compound & space group & system & functional & result \\
\hline
Pb3TiO6 & Cc & - & r²SCAN+rVV10 & average volume per atom 15.7 A^3/atom \\
Zr6GeSi & P-4 & - & DFT (r2SCAN) & modulus of rigidity (G) 57 GPa; Young's modulus of elasticity 146 GPa \\
titanium aluminide (TiAl) & C2/m & - & DFT (PBEsol) & average volume per atom 15.8 A^3/atom \\
BeZn2 & P4/mmm & - & DFT (r2SCAN) & net spin moment 0.00 μB/atom \\
Cu6Al19Se32 & Cm & - & DFT (r2SCAN) & ρ 4.24 g/cm^3; formation energy ΔE_cp relative to the most competing phases 16 meV atom⁻¹; cohesive energy E_c 3.90 eV/atom; N(E_F) 0.25 per eV per atom \\
alpha-strontium pyrovanadate & P-1 & - & DFT (r2SCAN) & heat of formation -3.03 eV/atom \\
Li12CH16 & I-43m & face: (1 0 0) & r²SCAN, with faces that a learned potential relaxed and DFT didn't & formation energy of a 5 nm nanoparticle from MLIP-relaxed slabs (no DFT relaxation) -0.322 eV/atom \\
PbSn7Te8 & Pmmm & - & r²SCAN+rVV10 & heat of formation -0.31 eV/atom \\